compound & space group & system & functional & remark & result \\
\hline
wurtzite GaN & P6₃mc & Ge–Be complex (Ge_Ga–Be_Ga), lowest-energy structure taken separately for each charge & HSE06 & not checked against measurements & algebraically smallest eigenvalue of Pij, the elastic dipole tensor, in the 0 charge state (positive if the crystal expands) -11.0 eV; intermediate eigenvalue of the elastic dipole tensor in charge state 0 (positive for lattice expansion) -10.7 eV; highest principal component of the elastic dipole tensor, P_max (charge state 0, positive for expansion of the host) -9.7 eV \\
α-Al2O3 & R-3c & Ca on Al's site next to Y on Al's site, in its lowest form at each charge & r2SCAN & the supercell may bias an open shell's anisotropy; not checked against measurements & algebraically smallest eigenvalue of Pij, the elastic dipole tensor, in the 0 charge state (positive if the crystal expands) 25.9 eV; intermediate eigenvalue of the elastic dipole tensor in charge state 0 (positive for lattice expansion) 42.8 eV; highest principal component of the elastic dipole tensor, P_max (charge state 0, positive for expansion of the host) 48.0 eV \\
BN & F-43m & interstitial Si, in the lowest form on its migration path & r2SCAN & a rival form or path lies close; not checked against measurements & minimum principal component of the elastic dipole tensor, charge state +2, Fermi level at the valence band maximum (positive for expansion) 35.6 eV; intermediate principal value of the force dipole tensor (elastic dipole, positive for dilation of the crystal) in the +2 charge state, EF at the valence band top 36.6 eV; highest elastic dipole principal value for the defect with charge +2, Fermi level at the top of the valence band (expansion positive) 63.4 eV \\
zinc-blende GaAs & F-43m & Se on As's site next to Si on As's site, in its lowest form at each charge & HSE06 & - & algebraically smallest eigenvalue of Pij, the elastic dipole tensor, in the 0 charge state (positive if the crystal expands) 0.8 eV; intermediate eigenvalue of the elastic dipole tensor in charge state 0 (positive for lattice expansion) 0.9 eV; highest principal component of the elastic dipole tensor, P_max (charge state 0, positive for expansion of the host) 1.3 eV \\
CuAu-I ordered In₀.₅Ga₀.₅As & - & In-on-As antisite (In_As), atomically ordered alloy, global-minimum geometry for each charge state q & HSE06 & the spin is unsure; not checked against measurements & minimum principal component of the elastic dipole tensor, charge state +1, Fermi level at the valence band maximum (positive for expansion) -1.2 eV; intermediate principal value of the force dipole tensor (elastic dipole, positive for dilation of the crystal) in the +1 charge state, EF at the valence band top 6.2 eV; highest elastic dipole principal value for the defect with charge +1, Fermi level at the top of the valence band (expansion positive) 14.3 eV \\
cubic CaF₂ & Fm-3m & O–O complex (O_F–O_F), lowest-energy structure taken separately for each charge & r2SCAN & not checked against measurements & algebraically smallest eigenvalue of Pij, the elastic dipole tensor, in the 0 charge state (positive if the crystal expands) -5.6 eV; intermediate eigenvalue of the elastic dipole tensor in charge state 0 (positive for lattice expansion) 2.5 eV; highest principal component of the elastic dipole tensor, P_max (charge state 0, positive for expansion of the host) 7.7 eV \\
Si2N2O & Cmc21 & Al on Si's site next to Al on Si's site, in its lowest form at each charge & DD-r²SCAN & the supercell may bias an open shell's anisotropy; not checked against measurements & algebraically smallest eigenvalue of Pij, the elastic dipole tensor, in the 0 charge state (positive if the crystal expands) 7.7 eV; intermediate eigenvalue of the elastic dipole tensor in charge state 0 (positive for lattice expansion) 12.2 eV; highest principal component of the elastic dipole tensor, P_max (charge state 0, positive for expansion of the host) 17.0 eV \\
monoclinic ZrO₂ & - & Ga–F complex (Ga_Zr–F_O), lowest-energy structure taken separately for each charge & HSE06 & not checked against measurements & minimum principal component of the elastic dipole tensor, charge state -2, Fermi level at the valence band maximum (positive for expansion) 10.3 eV; intermediate principal value of the force dipole tensor (elastic dipole, positive for dilation of the crystal) in the -2 charge state, EF at the valence band top 13.1 eV; highest elastic dipole principal value for the defect with charge -2, Fermi level at the top of the valence band (expansion positive) 22.6 eV \\
wurtzite BeO & P63mc & B on Be's site next to interstitial H, in its lowest form at each charge & r2SCAN & not checked against measurements & algebraically smallest eigenvalue of Pij, the elastic dipole tensor, in the 0 charge state (positive if the crystal expands) 2.7 eV; intermediate eigenvalue of the elastic dipole tensor in charge state 0 (positive for lattice expansion) 3.7 eV; highest principal component of the elastic dipole tensor, P_max (charge state 0, positive for expansion of the host) 11.6 eV \\
Si-I & - & Fe–Au complex (Feᵢ–Au_Si), lowest-energy structure taken separately for each charge & r2SCAN & the spin is unsure & minimum principal component of the elastic dipole tensor, charge state -1, Fermi level at the valence band maximum (positive for expansion) 2.0 eV; intermediate principal value of the force dipole tensor (elastic dipole, positive for dilation of the crystal) in the -1 charge state, EF at the valence band top 4.3 eV; highest elastic dipole principal value for the defect with charge -1, Fermi level at the top of the valence band (expansion positive) 5.4 eV \\
wurtzite ZnO & P6₃mc & vacancy–Ga complex (V_Zn–Ga_Zn), lowest-energy structure taken separately for each charge & DD-r²SCAN & not checked against measurements & algebraically smallest eigenvalue of Pij, the elastic dipole tensor, in the 0 charge state (positive if the crystal expands) 0.7 eV; intermediate eigenvalue of the elastic dipole tensor in charge state 0 (positive for lattice expansion) 1.3 eV; highest principal component of the elastic dipole tensor, P_max (charge state 0, positive for expansion of the host) 1.9 eV \\
wurtzite AlN & P63mc & Ti on Al's site next to Y on Al's site, in its lowest form at each charge & HSE06 & not checked against measurements & minimum principal component of the elastic dipole tensor, charge state -1, Fermi level at the valence band maximum (positive for expansion) 7.3 eV; intermediate principal value of the force dipole tensor (elastic dipole, positive for dilation of the crystal) in the -1 charge state, EF at the valence band top 34.8 eV; highest elastic dipole principal value for the defect with charge -1, Fermi level at the top of the valence band (expansion positive) 35.3 eV \\
cubic diamond (C) & - & S–Be complex (S_C–Be_C), lowest-energy structure taken separately for each charge & r2SCAN & - & algebraically smallest eigenvalue of Pij, the elastic dipole tensor, in the 0 charge state (positive if the crystal expands) 23.5 eV; intermediate eigenvalue of the elastic dipole tensor in charge state 0 (positive for lattice expansion) 32.2 eV; highest principal component of the elastic dipole tensor, P_max (charge state 0, positive for expansion of the host) 32.2 eV \\
cubic BAs & - & C–Be complex (C_As–Be_B), lowest-energy structure taken separately for each charge & HSE06 & not checked against measurements & algebraically smallest eigenvalue of Pij, the elastic dipole tensor, in the 0 charge state (positive if the crystal expands) -12.4 eV; intermediate eigenvalue of the elastic dipole tensor in charge state 0 (positive for lattice expansion) -7.0 eV; highest principal component of the elastic dipole tensor, P_max (charge state 0, positive for expansion of the host) -7.0 eV \\
quartz (SiO₂) & P3₂21 & O–Hf complex (Oᵢ–Hf_Si), lowest-energy structure taken separately for each charge & r2SCAN & the supercell may bias an open shell's anisotropy; not checked against measurements & minimum principal component of the elastic dipole tensor, charge state -1, Fermi level at the valence band maximum (positive for expansion) 2.6 eV; intermediate principal value of the force dipole tensor (elastic dipole, positive for dilation of the crystal) in the -1 charge state, EF at the valence band top 8.3 eV; highest elastic dipole principal value for the defect with charge -1, Fermi level at the top of the valence band (expansion positive) 11.8 eV \\
zincblende InP & F-43m & O–Mg complex (O_P–Mg_In), lowest-energy structure taken separately for each charge & HSE06 & - & algebraically smallest eigenvalue of Pij, the elastic dipole tensor, in the 0 charge state (positive if the crystal expands) -11.6 eV; intermediate eigenvalue of the elastic dipole tensor in charge state 0 (positive for lattice expansion) -11.6 eV; highest principal component of the elastic dipole tensor, P_max (charge state 0, positive for expansion of the host) -11.3 eV \\
hexagonal La₂O₃ & P-3m1 & Si–N complex (Si_La–N_O), lowest-energy structure taken separately for each charge & HSE06 & not checked against measurements & minimum principal component of the elastic dipole tensor, charge state -2, Fermi level at the valence band maximum (positive for expansion) 4.0 eV; intermediate principal value of the force dipole tensor (elastic dipole, positive for dilation of the crystal) in the -2 charge state, EF at the valence band top 5.0 eV; highest elastic dipole principal value for the defect with charge -2, Fermi level at the top of the valence band (expansion positive) 10.6 eV \\
zinc-blende GaSb & F-43m & interstitial F, in the lowest form on its migration path & HSE06 & not checked against measurements & minimum principal component of the elastic dipole tensor, charge state -1, Fermi level at the valence band maximum (positive for expansion) 0.7 eV; intermediate principal value of the force dipole tensor (elastic dipole, positive for dilation of the crystal) in the -1 charge state, EF at the valence band top 1.6 eV; highest elastic dipole principal value for the defect with charge -1, Fermi level at the top of the valence band (expansion positive) 1.6 eV \\
c-In₂O₃ & - & Zn–Ti complex (Zn_In–Ti_In), lowest-energy structure taken separately for each charge & DD-r²SCAN & not checked against measurements & algebraically smallest eigenvalue of Pij, the elastic dipole tensor, in the 0 charge state (positive if the crystal expands) -15.0 eV; intermediate eigenvalue of the elastic dipole tensor in charge state 0 (positive for lattice expansion) -10.0 eV; highest principal component of the elastic dipole tensor, P_max (charge state 0, positive for expansion of the host) -9.6 eV \\
rutile GeO2 & P42/mnm & Ta on Ge's site next to a vacancy of Ge, in the lowest form on its migration path & r2SCAN & not checked against measurements & minimum principal component of the elastic dipole tensor, charge state -3, Fermi level at the valence band maximum (positive for expansion) 12.2 eV; intermediate principal value of the force dipole tensor (elastic dipole, positive for dilation of the crystal) in the -3 charge state, EF at the valence band top 23.0 eV; highest elastic dipole principal value for the defect with charge -3, Fermi level at the top of the valence band (expansion positive) 25.6 eV \\
ZrSiO4 & I41/amd & P on Si's site next to Y on Zr's site, in its lowest form at each charge & HSEsol & the supercell may bias an open shell's anisotropy; not checked against measurements & minimum principal component of the elastic dipole tensor, charge state +1, Fermi level at the valence band maximum (positive for expansion) 5.6 eV; intermediate principal value of the force dipole tensor (elastic dipole, positive for dilation of the crystal) in the +1 charge state, EF at the valence band top 9.9 eV; highest elastic dipole principal value for the defect with charge +1, Fermi level at the top of the valence band (expansion positive) 12.0 eV \\
4H-SiC & - & F–S complex (Fᵢ–S_C), lowest-energy structure taken separately for each charge & DD-r²SCAN & not checked against measurements & minimum principal component of the elastic dipole tensor, charge state +1, Fermi level at the valence band maximum (positive for expansion) 23.8 eV; intermediate principal value of the force dipole tensor (elastic dipole, positive for dilation of the crystal) in the +1 charge state, EF at the valence band top 25.9 eV; highest elastic dipole principal value for the defect with charge +1, Fermi level at the top of the valence band (expansion positive) 26.3 eV \\
ordered Hf₀.₅Zr₀.₅O₂ & Pc & W–Mg complex (W_Hf–Mg_Hf), atomically ordered alloy, global-minimum geometry for each charge state q & r2SCAN & not checked against measurements & algebraically smallest eigenvalue of Pij, the elastic dipole tensor, in the 0 charge state (positive if the crystal expands) -8.7 eV; intermediate eigenvalue of the elastic dipole tensor in charge state 0 (positive for lattice expansion) -4.4 eV; highest principal component of the elastic dipole tensor, P_max (charge state 0, positive for expansion of the host) 0.1 eV \\
Ge-I & - & Sn–vacancy pair (V_Ge–Sn_Ge), lowest-energy structure taken separately for each charge & HSE06 & - & minimum principal component of the elastic dipole tensor, charge state -2, Fermi level at the valence band maximum (positive for expansion) -21.0 eV; intermediate principal value of the force dipole tensor (elastic dipole, positive for dilation of the crystal) in the -2 charge state, EF at the valence band top 0.6 eV; highest elastic dipole principal value for the defect with charge -2, Fermi level at the top of the valence band (expansion positive) 0.6 eV \\